crystal & space group & method & net magnetization [μB/atom] \\
\hline
K$_{2}$SiTe$_{3}$ & P-1 & r2SCAN+rVV10 & 0.0 \\
NaNi$_{2}$As$_{2}$ & R-3 & r2SCAN+rVV10 & 0.0 \\
SnP2S6 & C2 & r2SCAN+rVV10 & 0.0 \\
CuFeSe2 & I-42d & r2SCAN meta-GGA & 0.0 \\
TlNi$_{2}$Se$_{3}$ & R-3m & r2SCAN+rVV10 & 0.0 \\
Se & Pbca & rev-vdW-DF2 & 0.0 \\
NaBiTeS & R3m & vdW-DF3-opt2 & 0.0 \\
PbIn$_{2}$Se$_{4}$ & Cccm & r2SCAN+rVV10 & 0.0 \\
NaLiZnSe₂ & P3m1, No. 156 & HSE06 hybrid DFT & 0.0 \\
FeSbSe & P2$_{1}$/c & r2SCAN meta-GGA & 0.0 \\
Na$_{2}$PdS$_{2}$ & C2/m & r2SCAN+rVV10 & 0.0 \\
NiHgIn$_{4}$ & Cmmm & r2SCAN meta-GGA & 0.0 \\
RbTaB2O6 & Pmn21 & r2SCAN meta-GGA & 0.0 \\
CsNb2O5F & Cc & r2SCAN meta-GGA & 0.0 \\
LiC$_{5}$O$_{4}$N$_{2}$H$_{3}$·H$_{2}$O & P1 & r2SCAN+rVV10 & 0.0 \\
ZrVO$_{3}$(PO$_{4}$) & Pca2$_{1}$ & r2SCAN meta-GGA & 0.0 \\
BeInGaSe4 & I-4 & r2SCAN meta-GGA & 0.0 \\
TlInSe$_{2}$ & R3m & r2SCAN+rVV10 & 0.0 \\
LuPdGa & Pnma & r2SCAN meta-GGA & 0.0 \\
AgHg$_{2}$SbBr$_{2}$ & I-42d & r2SCAN meta-GGA & 0.0 \\
CsPd$_{5}$SbS$_{2}$ & P4/mmm & DFT (PBEsol) & 0.0 \\
Ba$_{2}$BiScO$_{6}$ & Fm-3m & r2SCAN+rVV10 & 0.0 \\
Mn$_{2}$Ir$_{4}$P & I4/mmm & r2SCAN meta-GGA & 0.0 \\
half-Heusler TiIrAs & F-43m & r2SCAN meta-GGA & 0.0 \\
Ta$_{2}$Ga$_{6}$SnC & R-3m & DFT (PBEsol) & 0.0 \\
SrGaF & Cmcm & r2SCAN meta-GGA & 0.0 \\
Nb$_{3}$GeC & Cmcm & r2SCAN meta-GGA & 0.0 \\
K$_{6}$MnSe$_{4}$ & P6$_{3}$mc & r2SCAN+rVV10 & 0.0 \\
BaZnSb$_{8}$ & P4/nmm & r2SCAN+rVV10 & 0.0 \\